First-principles data

ωB97M-V//r2SCAN+rVV10 run on YF3(010), reaction Y* + 3 F* + 2 pyridine(g) → Y vacancy + YF3(py)2(g) (py = pyridine) at a top Y atom (originally bonded to 8 F), 1.66 nm² cell (remark: not checked against measurements) finished: total reaction energy per atom removed = 4.09 eV
rev-vdW-DF2 run on NO/cubic TaN(100) adsorption system (bare surface, distorted), intact molecule, surface coverage 0.65 nm^-2 (remark: the same calculation in r2SCAN+rVV10 missed its lab check; the thin slab distorts; the surface is metastable, as it has a lower form; a bond of the surface opens) finished: Ead (negative values indicate attraction to the surface) = -3.03 eV
r2SCAN meta-GGA run on quartz (SiO2) (space group P3_221), oxygen-site selenium, M_tot = 1 μ_B at q = -1, M_tot = 0 μ_B at q = -2, metastable state at q = -2 (remark: one charge is never the lowest (negative U); it has rearranged away from the named sites; one vibration describes it poorly; one charge would lose its carrier to a band; such barriers missed their lab check, and real ones can be far lower) finished: ΔEb for electron capture, q = -1 (classical, from potential energy curves along the configuration coordinate) = 1.23 eV
r2SCAN meta-GGA run on amorphous InGaO_x (In/Ga = 1/1), In atom (bonded to 5 O; 2.52 Å from the defect) at an O vacancy holding one H (charge +1; as H on metal; the missing O was bonded to 3 In; nearest metals In at 2.0 Å, In at 2.2 Å, In at 2.5 Å, Ga at 3.4 Å and In at 3.4 Å) (remark: not checked against measurements; a learned potential made the glass; without the cell's charged background, about 0.2 eV higher per unit of positive charge; with the core hole its sign may differ) finished: In 1s binding energy shift in the initial-state approximation, relative to the In mean in the pristine film = -0.16 eV, initial-state ΔBE(In 1s) vs. the same atom without the defect = 0.20 eV